DFT results

When gaseous VCl⁻ (quartet, anion of: vanadium monochloride) is calculated with ωB97X-D3(BJ), the V Hirshfeld charge is -0.54 e, the Cl Hirshfeld charge is -0.46 e, the unpaired spin population on vanadium from Hirshfeld analysis is 2.94 and the unpaired spin population on chlorine from Hirshfeld analysis is 0.06.

When Pt3Si [Pnma] (r²SCAN meta-GGA geometry, axes labelled b, a, c from longest to shortest) is calculated with DFT (PBEsol), the mean Fermi velocity vF is 4.52 ×10⁵ m/s.

When the band of the torsion of CH3 bonded to N (mixed with the skeletal bend at Si bonded to two C, N and O; the higher in wavenumber of 2 such; one mode per cell) at the reacting site after the step O-H* + SiMe2(NMe2)2 → O-SiMe2(NMe2)* + HNMe2 on hydroxyl-terminated monoclinic HfO2(-111) with 2.3 terminal and 2.3 bridged OH per nm² (cell covering 1.3 square nanometres) is calculated with r2SCAN+rVV10 (remark: not checked against measurements; the product may have lower forms), the out-of-plane IR intensity per cell is 0.1 km/mol.

When a surface Al atom (bonded to 3 O, and to Cl of the adsorbate; 0.5 Å above the adsorbate-free surface's top heavy atom) beside reacted SnCl4 (split into Cl3Sn (on Al and O) and Cl (on Al)) on bare α-Al2O3 (0001) substrate (θ = 0.73 nm⁻²) is calculated with r2SCAN ΔSCF on r2SCAN+rVV10 geometries (remark: its lab check passed, but had no case like this; its calibration, in a metal, may not carry over; other products may be lower), the Al 2p3/2 BE (vs. E_vac of the adsorbate-free surface, one-point calibration to experiment) is 77.89 eV.

When gaseous CF2CN is calculated with ωB97M-V//ωB97X-D3(BJ) (remark: not checked against measurements), the AIE is 9.44 eV.

We ran BEEF-vdW on rescaled rev-vdW-DF2 geometries on substitutional O at the Cu site 1.0 Å below the Al-terminated θ-CuAl2(001) surface (off-site relaxation of O) (remark: the same calculation in rev-vdW-DF2 missed its lab check on pure metals) and found that its O_Cu defect formation energy with chemical potentials from gas-phase H2O minus H2 for O and the elemental solid for Cu is -1.10 eV.

We ran r2SCAN+rVV10 on polar orthorhombic (Pca2_1) ZrO2, Y on 6.25% of cation sites, Ga on 6.25% of cation sites, compensating O vacancies on 3.12% of O sites (fully relaxed (zero stress), one Zr28Y2Ga2O62 SQS realization, single ferroelectric domain, Voigt axes 1 ∥ long lattice vector and 3 ∥ P counted from fluorite) (remark: not checked against measurements) and found that its elastic stiffness C44 is 63 GPa, its elastic stiffness C55 is 58 GPa and its elastic stiffness C66 is 93 GPa.

We ran r2SCAN+rVV10 on wurtzite Al0.67Sc0.33N containing 8.33 at.% boron relative to total cations ((0001) film, equibiaxial strain +1%, one SQS realization, cell contents Al28Sc16B4N48) and found that its average Born dynamical charge of N transverse to the c axis is -2.77 e and its mean Born dynamical charge of N along [0001] or [001] (c axis) is -2.97 e.

When YPd2Ga [Pnma] (structure relaxed with r2SCAN, axes chosen so that a > b > c) is calculated with LAK, the ρ₀λ product along a (constant mean free path approximation) is 21.3 ×10⁻¹⁶ Ω m², the b-axis ρ₀λ figure of merit in the constant-mean-free-path approximation is 11.3 ×10⁻¹⁶ Ω m², the ρλ along the c axis at constant λ is 22.6 ×10⁻¹⁶ Ω m² and the ρλ (constant λ, from direction-averaged σ) is 16.7 ×10⁻¹⁶ Ω m².

When O interstitial in amorphous In-Ga-Zn-O (In:Ga:Zn = 1:1:2) (peroxo site, q = 0 geometry: d(O–Zn) = 2.01 Å, d(O–In) = 2.17 Å, d(O′–Zn) = 1.97 Å, d(O′–In) = 2.29 Å, EF = EC, vs. ½O2) is calculated with DD-PBE0 (remark: a learned potential made the glass; not checked against measurements, and a related check on crystals missed; one site in one model), the energy required to form the defect in charge state 0 is 0.52 eV.

We ran HSE06 on r2SCAN+rVV10 geometries on layered hexagonal (held flat) ZnO with Mg on 33.3% of the cation sites (clamped to the wurtzite phase's (0001) plane at +1% biaxial strain, one quasi-random Zn32Mg16O48 cell) (remark: not checked against measurements) and found that its valence band offset (this phase's VBM minus the wurtzite film's, aligned on the anions) is 0.08 eV and its conduction band minimum relative to that of the wurtzite film, aligned at the anions is 0.50 eV.

We ran CCSD(T)//PBE0-D3(BJ) on the gas-phase reaction NiCp2 + H2O → NiCp(OH) + CpH (remark: not checked against measurements; the program warned about an electronic state; the barrier from the reactants' complex may be much higher) and found that its one-step enthalpic barrier at 298 K, measured from the isolated reactants is 141.7 kJ mol⁻¹.

We ran r2SCAN+rVV10 on SiCl4 on the GaN(10-10) surface, terminated by F on the outermost Ga and H on the outermost N, one per atom (adsorbed without dissociation, 1.01/nm²) (remark: at best metastable, as a reacted form is lower in r2SCAN+rVV10) and found that its deformation energy of the surface is 0.01 eV, its distortion energy of the adsorbate, E_dist,ads is 0.01 eV, its E_int between the deformed adsorbate and surface is -0.53 eV, its non-local van der Waals contribution to the adsorption energy is -0.33 eV, its adsorption-induced change in zero-point energy is 0.01 eV and its maximum harmonic frequency of the adsorbate is 621 1/cm.

We ran HSE06 on r2SCAN geometries on an In atom (bonded to 5 O at 2.01 to 2.28 Å) in amorphous InGaZnO4 (defect-free, quenched sample 2) (remark: such values missed their lab check, which had only other elements; a learned potential made the glass; the sign means little, as η is near 1) and found that its nuclear quadrupole interaction constant C_Q(¹¹⁵In) is -222 MHz.

When an In atom (bonded to 5 O; 3.42 Å from the defect) at an O vacancy (charge +2; the missing O was bonded to 3 In and 1 Ga; nearest metals In at 2.3 Å, In at 2.3 Å, Ga at 2.5 Å, In at 2.6 Å and In at 3.4 Å) in In-Ga-Zn oxide (amorphous, 5:1:3 metal atomic ratio) is calculated with LAK on r2SCAN geometries (remark: such values missed their lab check, which had only other elements; a learned potential made the glass), the nuclear quadrupole interaction constant C_Q(¹¹⁵In) is -370 MHz.

When interfacial Sn at coincident Cu(111)/w-AlN(0001) (Al-terminated) (most compressed Cu site substituted (one solute per 0.72 nm²), 13:9 commensurate cells, misorientation 13.9°, AlN strains -2.2% and -2.2%) is calculated with DFT (r2SCAN) (remark: not checked against measurements; an idealized interface, with no sites tried inside the AlN), the segregation energy relative to a substitutional site in bulk Cu (negative = favorable segregation) is 0.11 eV.

When Rh(cod)Cp adsorbed on Rh(111) precovered with 10.2 H per nm² (1.57 nm² cell, cod: 1,5-cyclooctadiene) is calculated with rev-vdW-DF2, the net charge of the adsorbed species by Bader analysis is 0.20 e, the adsorption-induced work function change is -1.66 eV and the maximum harmonic vibrational wavenumber of the adsorbate is 3104 1/cm.

When HCHO adsorbed on Si-terminated CoSi2(111) precovered with 16.1 Si per nm² (1.12 nm² cell) is calculated with rev-vdW-DF2 (remark: this method missed its lab check on clean surfaces), the adsorption energy E_ads (negative = bound) is -1.48 eV and the change in E_ads with respect to the pristine surface (positive = less strongly bound) is -0.25 eV.

When the reaction As (adatom) + Si (top layer) → As (top layer) + Si (adatom) (an adatom's exchange into the top layer) on bare Si(001)-(2×1) surface, biaxial strain +1.5% (cell cross-section 2.44 nm² parallel to the surface) is calculated with rev-vdW-DF2//r2SCAN+rVV10 (remark: not checked against measurements; a bare dimer is flat rather than buckled in some state; a structure isn't fully relaxed; its electronic state is in doubt; on this stretched face a flat dimer may be lower; the path was followed in a higher electronic state), the Ea is 1.25 eV and the reverse activation barrier with an intermediate as starting state is 1.34 eV.

When the gas-phase addition MoOCl4 + H2O → Mo(OH)2Cl4 is calculated with transition-state theory with Eckart tunneling on PW6B95-D3(BJ)//ωB97X-D3(BJ) (remark: not checked against measurements; may be far slower at low pressure), the log10 k at 100 °C (high-pressure limit, k in cm³ molecule⁻¹ s⁻¹) is -29.3, the log10 k at 200 °C (high-pressure limit, k in cm³ molecule⁻¹ s⁻¹) is -26.1, the log10 k at 300 °C (high-pressure limit, k in cm³ molecule⁻¹ s⁻¹) is -23.8 and the log10 k at 400 °C (high-pressure limit, k in cm³ molecule⁻¹ s⁻¹) is -22.2.

When an O atom (bonded to 3 Ga; 3.55 Å from the defect) at an O vacancy holding two H (charge +2; as one H on metal and a hydroxyl; the missing O was bonded to 3 Ga; nearest metals Ga at 1.8 Å, Ga at 1.9 Å, Ga at 2.4 Å, Ga at 3.1 Å and Ga at 3.5 Å) in am-Ga2O3 is calculated with DFT (r2SCAN) (remark: such values missed their lab check; a learned potential made the glass; the sign means little, as η is near 1), the C_Q (e²qQ/h) of ¹⁷O is 3.02 MHz and the quadrupolar asymmetry parameter ηQ is 0.93.

We ran r2SCAN+rVV10 on the etch step HBr(g) → Br (on 1 Ga) + H (on 1 As) (HBr splitting its H-Br bond, starting over Ga and As) on bare GaAs(110) (1.35 nm² cell) and found that its zero-point contribution to the adsorption energy of the reactant is 0.03 eV and its zero-point energy correction to the reaction energy relative to the separated reactants is 0.06 eV.

When an In atom (neighbours O at 2.04, 2.14, 2.15, 2.33 and 2.38 Å; nearest metal Ga at 3.22 Å; 4.68 Å from the defect) at interstitial H (charge 0; as H on metal; nearest metals In at 1.9 Å, Ga at 2.5 Å, In at 3.0 Å, Zn at 3.2 Å and In at 3.3 Å) in In-Ga-Zn oxide (amorphous, 2:1:1 metal atomic ratio) is calculated with LAK on r2SCAN geometries (remark: a learned potential made the glass; the structure isn't a minimum in HSE06; the isotropic part lacks core polarization; this form is never the stable one in HSE06), the ¹¹⁵In isotropic hyperfine coupling constant is -61.4 MHz, the principal value of A(¹¹⁵In) with the smallest magnitude is -59.9 MHz, the principal ¹¹⁵In hyperfine coupling constant of intermediate magnitude is -62.0 MHz and the largest-magnitude principal value of the ¹¹⁵In hyperfine tensor is -62.3 MHz.

We ran optB88-vdW//rev-vdW-DF2 on the reaction IrCp(CO)* → Ir(Cp)* + CO* on Ir(211) (remark: the same calculation in rev-vdW-DF2 missed its lab check) and found that its reaction barrier measured from the adsorbed reactant is 0.56 eV.